Relaxed structures from a DFT study of a Si dangling bond (backed by two Si and one Ge) near the interface of SiO2 on Si0.75Ge0.25(110) strained to Si

They can include metastable forms and reference structures, such as a clean host or a free molecule. Learned potentials proposed many of the starting structures, and made any amorphous part.

A reaction's end (Ge24H7O74Si128, net moment 1 μB), relaxed in r2SCAN:
233
Lattice="10.8886 0 0 0 11.5491 0 -0.1192 0.8476 31.2664" pbc="T T T"
Si 1.542 4.164 0.506
Si 1.518 0.347 0.577
Si 7.933 2.192 0.63
Si 7.98 6.115 0.617
Si 2.906 2.25 0.73
Si 1.456 7.933 0.678
Si 2.737 9.902 0.7
Si 2.896 6.112 0.767
Si 6.74 8.097 0.8
Si 8.106 9.984 0.816
Si 6.64 0.249 0.866
Si 6.731 4.17 0.881
Si 9.519 2.238 2.436
Si 0.039 4.164 2.426
Si 0.04 0.342 2.487
Si 9.496 6.054 2.464
Ge 0.017 7.982 2.593
Si 9.568 9.971 2.627
Si 3.998 9.92 2.69
Si 5.35 0.267 2.787
Si 4.043 2.197 2.76
Ge 5.39 4.145 2.798
Si 4.019 6.074 2.797
Ge 5.406 8.008 2.756
Si 8.173 2.221 4.448
Si 1.255 0.297 4.533
Si 1.286 4.184 4.481
Si 8.2 6.065 4.487
Si 6.793 0.319 4.616
Ge 2.623 2.227 4.631
Si 1.302 7.972 4.629
Si 6.829 7.974 4.645
Ge 2.656 9.923 4.636
Ge 8.193 9.934 4.596
Si 6.858 4.149 4.651
Si 2.661 6.07 4.665
Si 10.858 0.266 6.498
Ge 9.468 2.189 6.472
Ge -0.019 4.168 6.487
Si 4.091 6.063 6.537
Si 9.497 6.106 6.461
Si 5.465 0.281 6.559
Ge 4.081 2.23 6.583
Si 5.479 4.162 6.557
Si 5.444 7.994 6.558
Si 10.86 8.001 6.559
Si 4.091 9.92 6.562
Si 9.514 9.914 6.579
Ge 8.128 6.078 8.422
Ge 1.348 0.285 8.465
Si 6.794 0.284 8.491
Si 2.706 2.238 8.526
Si 8.132 2.205 8.466
Si 1.338 4.124 8.475
Si 6.781 4.117 8.495
Ge 2.721 6.067 8.494
Si 1.341 8.013 8.482
Si 6.755 8.023 8.517
Si 2.743 9.891 8.499
Si 8.149 9.918 8.498
Si -0.028 0.284 10.436
Si 9.494 2.2 10.392
Si -0.007 4.099 10.406
Si 4.082 6.098 10.444
Ge 9.547 6.075 10.399
Si 0.021 8.033 10.436
Si 9.518 9.914 10.415
Ge 5.409 11.829 10.446
Si 4.015 2.215 10.464
Ge 5.422 4.136 10.462
Si 5.435 8 10.475
Si 4.039 9.876 10.469
Si 8.139 2.2 12.323
Si 2.684 2.197 12.396
Si 1.323 4.111 12.35
Si 6.788 4.103 12.417
Ge 2.682 6.074 12.364
Ge 8.14 6.062 12.387
Si 1.313 8.029 12.412
Si 6.749 8.002 12.434
Si 2.713 9.909 12.42
Ge 8.167 9.909 12.388
Si 1.349 11.815 12.36
Si 6.78 11.844 12.403
Si 4.061 2.176 14.307
Ge 9.525 2.222 14.256
Si 5.431 4.077 14.337
Si 0.013 4.157 14.296
Ge 4.106 6.072 14.342
Si 9.534 6.07 14.313
Si 5.424 11.831 14.326
Si -0.023 7.987 14.36
Si 5.431 8.039 14.395
Si 4.036 9.926 14.393
Si 9.491 9.872 14.378
Ge 0.023 11.787 14.352
Si 1.462 4.101 16.153
Ge 8.081 6.057 16.203
Si 2.784 2.17 16.267
Ge 8.206 2.194 16.275
Si 6.745 4.092 16.274
Si 2.734 6.036 16.275
Si 8.085 9.911 16.265
Si 6.76 11.829 16.261
Si 1.359 11.85 16.344
Ge 1.314 7.975 16.369
Si 6.695 8.022 16.392
Si 2.719 9.926 16.385
Si 0.189 4.19 18.065
Si 9.521 5.937 18.058
Si 4.119 2.181 18.222
Si 9.67 2.32 18.185
Si 5.449 4.109 18.247
Si 4.038 5.989 18.216
Si 9.419 9.964 18.174
Si 5.462 11.798 18.223
Si 10.672 7.968 18.256
Si -0.028 11.807 18.273
Si 5.294 7.945 18.373
Si 4.009 9.976 18.393
H 3.193 2.169 19.395
O 8.633 2.749 19.396
O 8.608 5.503 19.369
O 1.048 4.331 19.483
O 6.451 11.739 19.543
O 6.392 4.107 19.61
O 3.107 5.985 19.575
O 8.531 10.092 19.564
O 0.857 11.576 19.646
O 6.111 7.673 19.802
O 3.134 10.276 19.772
Si 7.972 4.127 19.948
Si 1.911 5.326 20.431
Si 0.282 7.911 20.539
Si 7.439 10.859 20.469
Si 1.777 10.638 20.597
O 1.009 6.531 21.021
O 1.089 9.236 21.011
H 9.847 7.951 21.19
Si 6.115 8.194 21.328
O 6.655 9.72 21.311
O 8.284 4.125 21.508
O 8.115 11.882 21.52
O 2.502 4.48 21.663
O 4.628 8.231 21.991
O 1.964 11.442 21.977
O 6.984 7.216 22.306
O 3.121 2.07 22.6
O 4.959 3.971 22.568
Si 3.366 3.663 22.727
Si 7.724 0.831 23.009
O 6.631 2.013 22.986
Si 8.737 4.6 22.963
O 9.188 6.163 23.03
Si 2.097 0.96 23.181
O 9.982 3.722 23.473
Si 8.099 7.275 23.5
Si 6.097 3.405 23.59
Si 4.447 8.345 23.598
O 0.729 1.692 23.652
O 8.416 8.868 23.675
O 9.052 1.277 23.786
O 7.374 4.372 23.835
O 7.031 11.172 23.794
O 3.196 9.269 23.986
Si 10.23 2.291 24.196
O 4.135 6.862 24.198
O 5.815 8.937 24.244
O 2.932 4.033 24.256
Si 7.227 9.718 24.422
O 2.683 11.757 24.497
H 0.351 9.197 24.879
O 0.779 10.056 24.854
O 5.344 3.24 25.028
Si 2.378 10.241 24.996
O 7.819 6.846 25.061
Si 3.897 3.765 25.534
Si 3.623 6.703 25.727
O 10.143 2.53 25.804
O 2.026 6.976 25.839
O 7.576 9.923 25.987
O 10.307 7.164 26.072
O 9.094 4.88 26.328
O 4.014 5.217 26.27
Si 8.835 6.476 26.275
O 3.275 2.672 26.527
O 2.856 9.968 26.527
H 6.631 12.247 26.501
O 4.398 7.819 26.586
Si 0.808 7.001 26.904
Si 9.464 3.436 26.964
Si 6.749 10.883 27.017
O 5.295 10.25 27.228
Si 4.069 9.232 27.313
O 8.106 2.813 27.605
O 8.206 7.038 27.648
O 1.4 1.211 27.741
O 0.85 5.649 27.749
Si 2.643 2.215 27.932
O 0.979 8.215 27.942
H 3.856 5.349 28.092
O 10.435 3.559 28.257
O 7.477 10.89 28.459
O 9.879 12.001 28.518
O 2.114 3.523 28.715
O 9.664 9.405 28.742
Si 0.79 4.441 28.799
O 3.743 1.465 28.858
O 7.352 4.974 28.919
O 3.611 5.798 28.911
O 3.846 8.841 28.873
Si 0.552 12.073 28.932
O 5.913 2.861 29.037
Si 7.441 3.374 28.975
Si 7.486 6.57 29.009
O 6.016 7.225 29.124
Si 0.337 9.136 29.087
O 1.109 10.562 29.123
Si 8.935 10.81 29.098
H 3.975 5.244 29.61
Si 4.802 2.091 29.908
Si 4.839 8.046 29.885
O 0.684 1.308 30.348
O 8.285 2.926 30.297
O 0.593 4.936 30.328
O 8.406 6.952 30.303
O 0.458 8.505 30.568
O 8.883 10.949 30.703
O 5.511 0.96 30.809
O 5.644 9.167 30.755
H 3.57 10.73 30.833
O 4.014 3.148 30.862
O 4.026 7.169 30.976

A reaction's end (Ge24H7O74Si128, net moment 1 μB), relaxed in r2SCAN:
233
Lattice="10.8886 0 0 0 11.5491 0 -0.1192 0.8476 31.2664" pbc="T T T"
H 6.249 1.998 0.527
Si 1.535 4.091 0.523
Si 1.445 0.305 0.639
Si 7.872 2.18 0.632
Si 2.859 6.055 0.639
Si 8.002 6.109 0.647
Si 1.441 7.897 0.698
Si 2.702 9.878 0.73
Si 6.62 0.149 0.815
Si 2.877 2.16 0.765
Si 8.089 9.896 0.801
Si 6.697 4.205 0.899
Si 6.713 8.028 0.868
Si 0.041 4.122 2.447
Si 10.863 0.294 2.522
Si 9.499 2.213 2.488
Si 9.516 6.026 2.479
Ge 0.013 7.961 2.611
Si 9.523 9.918 2.635
Si 4.053 6.034 2.674
Si 3.991 9.898 2.701
Si 5.357 0.235 2.762
Si 4.072 2.181 2.758
Ge 5.401 7.988 2.815
Ge 5.44 4.119 2.874
Si 1.245 0.272 4.539
Si 8.167 2.192 4.488
Si 1.304 4.16 4.481
Si 8.213 6.042 4.506
Si 6.787 0.286 4.609
Ge 2.633 2.197 4.621
Si 2.69 6.045 4.578
Si 1.318 7.942 4.626
Ge 2.654 9.904 4.646
Ge 8.178 9.901 4.614
Si 6.878 4.13 4.716
Si 6.83 7.939 4.688
Si -0.024 0.243 6.512
Ge 9.48 2.166 6.491
Ge -0.005 4.147 6.488
Si 4.086 6.043 6.499
Si 9.512 6.085 6.473
Si 5.464 0.259 6.557
Ge 4.079 2.206 6.585
Si 5.471 4.144 6.586
Si -0.012 7.977 6.561
Si 5.44 7.968 6.582
Si 4.092 9.899 6.57
Si 9.524 9.888 6.581
Ge 8.134 6.059 8.429
Ge 1.354 0.265 8.476
Si 6.799 0.266 8.487
Si 2.709 2.219 8.53
Si 8.134 2.19 8.475
Si 1.342 4.105 8.479
Si 6.782 4.101 8.514
Ge 2.723 6.048 8.47
Si 1.346 7.996 8.487
Si 6.759 8.004 8.531
Si 2.747 9.873 8.507
Si 8.155 9.898 8.498
Si 9.496 2.187 10.4
Si -0.005 4.085 10.411
Si 4.082 6.084 10.429
Ge 9.55 6.061 10.406
Si 0.023 8.019 10.439
Si 9.519 9.9 10.418
Si -0.028 11.819 10.441
Ge 5.414 11.814 10.445
Si 4.019 2.201 10.466
Ge 5.423 4.124 10.474
Si 5.438 7.985 10.482
Si 4.045 9.862 10.474
Si 8.139 2.192 12.328
Si 2.685 2.187 12.397
Si 1.325 4.101 12.354
Si 6.789 4.094 12.425
Ge 2.683 6.065 12.353
Ge 8.142 6.052 12.393
Si 1.314 8.02 12.414
Si 6.751 7.991 12.439
Si 2.714 9.9 12.422
Ge 8.168 9.899 12.39
Si 1.35 11.805 12.362
Si 6.782 11.834 12.404
Si 4.061 2.173 14.308
Ge 9.525 2.217 14.259
Si 5.43 4.074 14.341
Si 0.014 4.152 14.301
Ge 4.104 6.067 14.333
Si 9.535 6.063 14.319
Si 5.424 11.827 14.326
Si -0.024 7.981 14.362
Si 5.431 8.033 14.397
Si 4.037 9.92 14.394
Si 9.491 9.867 14.379
Ge 0.021 11.782 14.351
Si 1.46 4.1 16.161
Ge 8.083 6.054 16.211
Si 2.781 2.169 16.266
Ge 8.205 2.196 16.277
Si 6.742 4.093 16.279
Si 2.732 6.036 16.266
Si 8.083 9.911 16.266
Si 1.358 11.849 16.338
Si 6.759 11.83 16.259
Ge 1.309 7.973 16.371
Si 6.698 8.021 16.39
Si 2.715 9.922 16.382
Si 0.192 4.198 18.079
Si 9.518 5.941 18.072
Si 4.113 2.181 18.221
Si 9.669 2.328 18.186
Si 5.441 4.111 18.248
Si 4.036 5.996 18.206
Si 9.414 9.974 18.176
Si 5.454 11.799 18.216
Si 10.666 7.978 18.261
Si -0.03 11.815 18.262
Si 5.297 7.947 18.365
Si 4.007 9.974 18.385
H 3.187 2.166 19.394
O 8.626 2.749 19.396
O 8.607 5.501 19.382
O 1.049 4.345 19.498
O 6.435 11.736 19.54
O 6.385 4.109 19.61
O 3.093 6.015 19.556
O 8.533 10.115 19.57
O 0.861 11.588 19.629
O 6.118 7.673 19.791
O 3.132 10.271 19.765
Si 7.964 4.124 19.952
Si 1.913 5.356 20.432
Si 0.278 7.936 20.542
Si 7.427 10.867 20.471
Si 1.779 10.656 20.587
O 1.008 6.558 21.021
O 1.08 9.265 21.018
H 9.843 7.973 21.192
Si 6.128 8.185 21.32
O 6.655 9.716 21.308
O 8.265 4.11 21.514
O 8.079 11.907 21.521
O 2.526 4.536 21.668
O 1.98 11.484 21.949
O 4.648 8.2 21.997
O 7.013 7.206 22.283
O 3.108 2.129 22.593
O 4.973 3.999 22.59
Si 3.374 3.716 22.741
Si 7.705 0.839 23.019
O 6.612 2.02 23.043
Si 8.737 4.595 22.96
O 9.21 6.152 23.01
Si 2.1 0.999 23.157
O 9.981 3.716 23.468
Si 8.131 7.274 23.473
Si 6.093 3.429 23.627
Si 4.475 8.335 23.604
O 8.453 8.868 23.627
O 0.722 1.695 23.65
O 9.045 1.27 23.783
O 7.026 11.159 23.788
O 7.386 4.382 23.853
O 3.246 9.297 23.968
Si 10.221 2.287 24.192
O 4.138 6.871 24.231
O 5.862 8.902 24.237
O 2.941 4.096 24.265
Si 7.265 9.702 24.394
O 2.705 11.791 24.458
H 0.391 9.207 24.793
O 0.802 10.074 24.771
Si 2.397 10.276 24.943
O 7.861 6.864 25.041
O 5.338 3.298 25.066
Si 3.882 3.823 25.565
O 10.118 2.53 25.8
Si 3.619 6.723 25.763
O 2.016 6.995 25.848
O 7.662 9.904 25.949
O 10.304 7.177 26.162
O 9.096 4.895 26.345
O 3.992 5.252 26.335
Si 8.826 6.489 26.29
H 6.851 0.728 26.489
O 3.219 2.692 26.491
O 2.845 10.035 26.486
O 4.376 7.874 26.598
Si 0.831 7.021 26.947
Si 9.463 3.445 26.963
O 5.324 10.358 26.998
Si 6.833 10.89 26.951
Si 4.106 9.346 27.228
O 8.101 2.839 27.62
O 8.119 7.026 27.636
O 1.35 1.274 27.785
O 0.923 5.69 27.831
Si 2.644 2.229 27.916
O 1.05 8.244 27.968
O 10.466 3.565 28.232
O 7.466 10.793 28.439
O 9.845 11.993 28.548
O 3.767 1.389 28.737
O 2.182 3.563 28.724
O 9.696 9.385 28.698
Si 0.815 4.426 28.811
O 3.953 9.073 28.81
Si 7.394 3.37 28.974
O 7.263 4.973 28.95
Si 7.384 6.581 28.994
Si 0.52 12.098 28.965
O 5.866 2.851 29.057
O 5.893 7.218 29.062
Si 0.363 9.154 29.094
O 1.103 10.595 29.144
Si 8.928 10.759 29.085
Si 4.74 8.08 29.823
Si 4.789 1.944 29.862
H 5.339 4.856 30.22
O 8.222 2.915 30.303
O 0.576 4.869 30.349
O 8.291 6.987 30.286
O 0.641 1.312 30.394
O 3.601 7.16 30.513
O 0.441 8.522 30.577
O 8.868 10.852 30.693
O 5.59 12.352 30.689
H 3.518 10.758 30.848
O 3.902 2.846 30.856
O 5.493 8.997 30.914
O 5.314 5.216 31.11

A reaction's end (Ge24H7O74Si128, net moment 1 μB), relaxed in r2SCAN:
233
Lattice="10.8886 0 0 0 11.5491 0 -0.1192 0.8476 31.2664" pbc="T T T"
Si 1.505 4.117 0.534
Si 1.471 0.307 0.609
Si 7.953 2.137 0.639
Si 7.993 6.109 0.625
Si 2.832 6.083 0.696
Si 1.416 7.922 0.692
Si 2.717 9.876 0.721
Si 2.859 2.191 0.789
Si 8.098 9.935 0.812
Si 6.635 0.198 0.861
Si 6.721 8.055 0.858
Si 6.771 4.14 0.955
Si 0.023 4.12 2.438
Si 0.011 0.311 2.51
Si 9.498 2.207 2.459
Si 9.488 6.013 2.479
Ge -0.011 7.956 2.603
Si 9.54 9.94 2.634
Si 4.029 6.056 2.708
Si 3.986 9.909 2.702
Si 5.354 0.246 2.787
Si 4.053 2.177 2.776
Ge 5.394 8 2.8
Ge 5.406 4.13 2.864
Si 1.237 0.278 4.545
Si 8.174 2.188 4.474
Si 1.278 4.168 4.481
Si 8.201 6.046 4.518
Si 6.785 0.296 4.626
Ge 2.611 2.208 4.637
Si 2.669 6.047 4.607
Si 1.298 7.941 4.631
Ge 2.638 9.904 4.646
Ge 8.179 9.909 4.614
Si 6.874 4.123 4.701
Si 6.826 7.946 4.683
Si 10.856 0.245 6.517
Ge 9.473 2.173 6.499
Ge -0.014 4.155 6.501
Si 4.081 6.04 6.508
Si 9.495 6.089 6.482
Si 5.455 0.258 6.568
Ge 4.073 2.211 6.594
Si 5.471 4.142 6.581
Si -0.026 7.978 6.563
Si 5.43 7.971 6.576
Si 4.08 9.898 6.57
Si 9.514 9.891 6.586
Ge 8.124 6.057 8.439
Ge 1.343 0.27 8.481
Si 6.792 0.269 8.497
Si 2.7 2.221 8.54
Si 8.13 2.191 8.486
Si 1.331 4.103 8.489
Si 6.777 4.099 8.512
Ge 2.713 6.046 8.478
Si 1.338 7.997 8.485
Si 6.753 8.007 8.527
Si 2.736 9.876 8.507
Si 8.147 9.9 8.502
Si 9.49 2.188 10.405
Si -0.009 4.084 10.42
Si 4.076 6.086 10.436
Ge 9.546 6.061 10.416
Si 0.018 8.018 10.443
Si 9.517 9.902 10.421
Si -0.032 11.823 10.446
Si 4.011 2.201 10.47
Ge 5.415 4.124 10.471
Si 5.429 7.986 10.481
Si 4.037 9.864 10.473
Ge 5.407 11.817 10.451
Si 8.136 2.192 12.333
Si 2.679 2.188 12.401
Si 1.319 4.104 12.362
Si 6.785 4.096 12.423
Ge 2.677 6.066 12.36
Ge 8.138 6.055 12.4
Si 1.308 8.021 12.416
Si 6.746 7.992 12.436
Si 2.708 9.9 12.423
Ge 8.163 9.899 12.393
Si 1.345 11.806 12.365
Si 6.777 11.836 12.408
Si 4.057 2.175 14.313
Ge 9.522 2.219 14.267
Si 5.427 4.075 14.339
Si 0.011 4.153 14.31
Ge 4.101 6.068 14.337
Si 9.531 6.064 14.324
Si 5.42 11.828 14.33
Si -0.028 7.983 14.362
Si 5.427 8.036 14.393
Si 4.033 9.922 14.392
Si 9.487 9.868 14.381
Ge 0.018 11.782 14.357
Si 1.457 4.101 16.167
Ge 8.081 6.056 16.218
Si 2.778 2.171 16.271
Ge 8.202 2.196 16.285
Si 6.741 4.094 16.275
Si 2.728 6.037 16.272
Si 8.081 9.913 16.269
Si 6.757 11.831 16.264
Si 1.355 11.851 16.344
Ge 1.307 7.975 16.372
Si 6.696 8.022 16.386
Si 2.712 9.925 16.38
Si 0.192 4.199 18.086
Si 9.519 5.943 18.076
Si 4.11 2.183 18.224
Si 9.668 2.329 18.191
Si 5.439 4.112 18.241
Si 4.034 5.996 18.208
Si 9.413 9.975 18.178
Si 5.451 11.801 18.218
Si 10.668 7.979 18.262
Si -0.03 11.816 18.267
Si 5.293 7.95 18.355
Si 4.003 9.975 18.381
H 3.193 2.172 19.404
O 8.631 2.751 19.408
O 8.611 5.505 19.392
O 1.046 4.346 19.511
O 6.429 11.739 19.547
O 6.384 4.111 19.605
O 3.104 6.005 19.57
O 8.532 10.117 19.574
O 0.855 11.589 19.642
O 6.121 7.684 19.783
O 3.128 10.266 19.765
Si 7.961 4.126 19.948
Si 1.915 5.355 20.439
Si 0.281 7.936 20.541
Si 7.426 10.871 20.469
Si 1.778 10.652 20.587
O 1.014 6.561 21.03
O 1.078 9.265 21.03
H 9.847 7.972 21.197
Si 6.126 8.193 21.309
O 6.656 9.722 21.317
O 8.242 4.116 21.518
O 8.081 11.909 21.524
O 2.521 4.537 21.685
O 4.645 8.207 21.987
O 1.99 11.476 21.955
O 7.005 7.211 22.277
O 3.121 2.124 22.597
O 4.975 4.007 22.604
Si 3.377 3.713 22.746
Si 7.708 0.845 23.018
O 6.611 2.022 23.048
Si 8.738 4.599 22.952
O 9.208 6.158 23.01
Si 2.109 0.996 23.154
O 9.991 3.724 23.447
Si 8.124 7.279 23.46
O 0.729 1.696 23.642
Si 6.102 3.434 23.631
Si 4.47 8.337 23.59
O 8.447 8.872 23.629
O 9.047 1.282 23.785
O 7.031 11.169 23.796
O 7.399 4.38 23.864
O 3.236 9.292 23.964
Si 10.229 2.297 24.174
O 4.132 6.871 24.218
O 5.849 8.913 24.234
O 2.943 4.076 24.278
Si 7.257 9.706 24.39
O 2.706 11.793 24.466
H 0.408 9.203 24.666
O 0.799 10.069 24.789
Si 2.396 10.275 24.94
O 7.841 6.869 25.029
O 5.353 3.305 25.076
Si 3.896 3.822 25.57
Si 3.61 6.721 25.747
O 10.139 2.557 25.784
O 2.008 7.005 25.835
O 7.641 9.901 25.952
O 10.282 7.186 26.162
O 3.985 5.256 26.333
Si 8.803 6.501 26.277
O 9.075 4.909 26.356
H 6.804 0.726 26.467
O 3.263 2.694 26.526
O 2.851 10.029 26.483
O 4.384 7.861 26.588
Si 9.471 3.455 26.948
Si 0.818 7.041 26.929
Si 6.819 10.895 26.949
O 5.318 10.342 27.051
Si 4.099 9.324 27.224
O 8.125 2.817 27.608
O 8.063 7.055 27.61
O 1.355 1.3 27.774
O 0.919 5.718 27.826
Si 2.635 2.262 27.934
O 1.039 8.269 27.942
O 10.473 3.586 28.219
O 7.465 10.832 28.434
O 9.847 12.014 28.534
O 2.18 3.602 28.733
O 9.685 9.409 28.695
O 3.724 1.44 28.826
Si 0.805 4.459 28.81
O 3.936 9.002 28.804
O 7.343 4.952 28.94
Si 0.522 12.116 28.949
Si 7.452 3.346 28.979
Si 7.418 6.556 28.988
O 5.922 2.819 29.069
Si 0.356 9.174 29.075
O 1.105 10.612 29.118
Si 8.925 10.788 29.083
O 5.857 7.052 29.183
Si 4.809 1.983 29.878
Si 4.751 8.086 29.85
H 5.386 5.627 30.211
O 8.298 2.908 30.295
O 0.57 4.903 30.345
O 8.312 7.001 30.268
O 0.652 1.33 30.374
O 3.695 7.134 30.621
O 0.449 8.533 30.551
O 8.858 10.89 30.686
O 5.514 0.867 30.785
O 5.569 9.053 30.835
H 3.527 10.716 30.833
O 4.005 3.04 30.871
H 4.72 4.214 30.892
O 5.364 5.039 30.994

A reaction's end (Ge24H7O74Si128, net moment 1 μB), relaxed in r2SCAN:
233
Lattice="10.8886 0 0 0 11.5491 0 -0.1192 0.8476 31.2664" pbc="T T T"
Si 1.522 4.114 0.529
Si 1.481 0.315 0.612
Si 7.927 2.171 0.63
Si 2.86 6.074 0.655
Si 7.988 6.073 0.65
Si 1.439 7.912 0.691
Si 2.722 9.88 0.715
Si 6.644 0.207 0.844
Si 2.887 2.195 0.766
Si 8.08 9.926 0.808
Si 6.704 4.149 0.921
Si 6.724 8.027 0.854
Si 0.007 0.309 2.512
Si 9.499 2.208 2.453
Si 0.036 4.122 2.452
Si 9.516 6.029 2.476
Ge 0.012 7.966 2.605
Si 9.538 9.935 2.628
Si 4.048 6.044 2.688
Si 4 9.905 2.695
Si 5.359 0.249 2.777
Si 4.051 2.18 2.782
Ge 5.408 7.992 2.803
Ge 5.415 4.116 2.875
Si 1.245 0.27 4.546
Si 8.172 2.195 4.472
Si 1.296 4.16 4.487
Si 8.21 6.043 4.502
Si 6.788 0.296 4.62
Ge 2.62 2.197 4.644
Si 2.682 6.048 4.585
Si 1.313 7.947 4.624
Ge 2.657 9.905 4.639
Ge 8.185 9.91 4.608
Si 6.872 4.127 4.706
Si 6.833 7.946 4.68
Si 10.859 0.244 6.514
Ge 9.477 2.17 6.485
Ge -0.01 4.152 6.494
Si 4.086 6.044 6.499
Si 9.506 6.089 6.472
Si 5.464 0.262 6.564
Ge 4.08 2.209 6.594
Si 5.475 4.146 6.584
Si -0.017 7.981 6.559
Si 5.44 7.971 6.576
Si 4.09 9.901 6.567
Si 9.518 9.891 6.583
Ge 8.131 6.063 8.431
Ge 1.351 0.267 8.476
Si 6.798 0.268 8.493
Si 2.706 2.222 8.535
Si 8.133 2.192 8.473
Si 1.341 4.109 8.482
Si 6.781 4.103 8.514
Ge 2.723 6.051 8.472
Si 1.344 7.998 8.486
Si 6.755 8.005 8.529
Si 2.745 9.875 8.505
Si 8.151 9.899 8.501
Si 9.495 2.189 10.399
Si -0.006 4.088 10.413
Si 4.081 6.086 10.432
Ge 9.549 6.064 10.407
Si 0.023 8.021 10.44
Si 9.518 9.901 10.418
Si -0.029 11.821 10.442
Ge 5.412 11.817 10.449
Si 4.017 2.203 10.47
Ge 5.421 4.126 10.475
Si 5.435 7.987 10.483
Si 4.042 9.864 10.474
Si 8.139 2.194 12.328
Si 2.683 2.189 12.4
Si 1.323 4.103 12.357
Si 6.788 4.096 12.426
Ge 2.681 6.066 12.356
Ge 8.141 6.054 12.394
Si 1.313 8.021 12.415
Si 6.749 7.993 12.44
Si 2.713 9.902 12.423
Ge 8.167 9.9 12.391
Si 1.348 11.806 12.364
Si 6.781 11.836 12.406
Si 4.06 2.174 14.31
Ge 9.524 2.219 14.261
Si 5.429 4.075 14.341
Si 0.013 4.154 14.304
Ge 4.103 6.068 14.336
Si 9.534 6.065 14.319
Si 5.423 11.828 14.328
Si -0.024 7.982 14.363
Si 5.431 8.034 14.398
Si 4.036 9.922 14.395
Si 9.49 9.868 14.381
Ge 0.02 11.783 14.353
Si 1.459 4.101 16.164
Ge 8.083 6.055 16.211
Si 2.781 2.17 16.268
Ge 8.205 2.196 16.279
Si 6.742 4.093 16.279
Si 2.731 6.037 16.271
Si 8.082 9.912 16.267
Si 6.759 11.83 16.261
Si 1.357 11.85 16.34
Ge 1.309 7.975 16.372
Si 6.697 8.02 16.392
Si 2.715 9.924 16.383
Si 0.193 4.197 18.083
Si 9.519 5.941 18.071
Si 4.113 2.181 18.223
Si 9.668 2.329 18.19
Si 5.441 4.111 18.248
Si 4.035 5.995 18.212
Si 9.415 9.974 18.176
Si 5.456 11.8 18.219
Si 10.666 7.978 18.26
Si -0.03 11.815 18.265
Si 5.296 7.947 18.369
Si 4.008 9.975 18.387
H 3.187 2.167 19.396
O 8.627 2.753 19.399
O 8.604 5.504 19.379
O 1.05 4.341 19.502
O 6.441 11.741 19.541
O 6.384 4.11 19.609
O 3.096 6.008 19.564
O 8.536 10.116 19.569
O 0.861 11.587 19.632
O 6.118 7.678 19.795
O 3.132 10.272 19.765
Si 7.962 4.128 19.953
Si 1.913 5.352 20.439
Si 0.276 7.933 20.541
Si 7.433 10.871 20.471
Si 1.779 10.652 20.588
O 1.005 6.555 21.022
O 1.081 9.26 21.015
H 9.841 7.972 21.19
Si 6.124 8.194 21.323
O 6.659 9.722 21.309
O 8.26 4.122 21.515
O 8.09 11.909 21.521
O 2.52 4.536 21.681
O 4.641 8.223 21.99
O 1.979 11.474 21.953
O 7 7.214 22.292
O 3.111 2.12 22.577
O 4.968 4.001 22.597
Si 3.371 3.706 22.745
Si 7.71 0.845 23.017
O 6.615 2.024 23.028
Si 8.733 4.604 22.962
O 9.2 6.162 23.015
Si 2.1 0.999 23.153
O 9.982 3.726 23.459
Si 8.118 7.28 23.484
O 0.722 1.703 23.632
Si 6.094 3.426 23.626
Si 4.463 8.353 23.597
O 8.441 8.874 23.639
O 9.046 1.282 23.786
O 7.029 11.17 23.789
O 7.384 4.382 23.854
O 3.232 9.311 23.966
Si 10.226 2.298 24.185
O 4.124 6.885 24.212
O 5.847 8.921 24.235
O 2.935 4.058 24.276
Si 7.254 9.712 24.401
O 2.699 11.803 24.463
H 0.378 9.226 24.802
O 0.794 10.09 24.781
Si 2.39 10.286 24.949
O 7.846 6.868 25.049
O 5.341 3.278 25.064
Si 3.893 3.814 25.569
Si 3.618 6.73 25.747
O 10.141 2.546 25.793
O 2.015 6.993 25.847
O 7.638 9.915 25.959
O 10.306 7.172 26.139
O 9.086 4.898 26.337
O 4.008 5.26 26.3
Si 8.822 6.495 26.294
H 6.812 0.735 26.486
O 3.249 2.709 26.542
O 2.84 10.039 26.49
O 4.375 7.882 26.581
Si 0.824 7.029 26.938
Si 9.461 3.448 26.953
O 5.308 10.361 27.04
Si 6.812 10.903 26.962
Si 4.093 9.338 27.237
O 8.122 2.8 27.608
O 8.15 7.062 27.643
O 1.355 1.285 27.782
O 0.916 5.713 27.846
Si 2.63 2.256 27.95
O 1.03 8.264 27.948
O 10.457 3.586 28.228
O 7.46 10.825 28.446
O 9.846 12.005 28.544
O 9.683 9.402 28.715
O 3.72 1.44 28.838
O 2.146 3.576 28.761
Si 0.787 4.452 28.825
O 7.296 4.967 28.798
H 4.075 5.252 28.767
O 3.921 9.037 28.815
Si 7.419 3.38 28.952
Si 7.376 6.559 28.968
O 5.913 7.255 29.02
Si 0.52 12.107 28.958
O 5.916 2.8 29.052
Si 0.354 9.165 29.087
O 1.102 10.604 29.138
Si 8.921 10.782 29.091
Si 4.756 8.069 29.817
Si 4.8 2.006 29.893
O 8.273 2.993 30.29
O 8.267 6.913 30.293
O 0.643 1.32 30.388
O 0.552 4.894 30.364
O 3.649 7.144 30.558
O 0.448 8.527 30.567
O 8.859 10.889 30.697
O 5.517 0.874 30.785
H 4.861 4.544 30.782
H 3.537 10.731 30.834
O 4.004 3.027 30.892
O 5.523 5.234 30.95
O 5.513 9.007 30.893
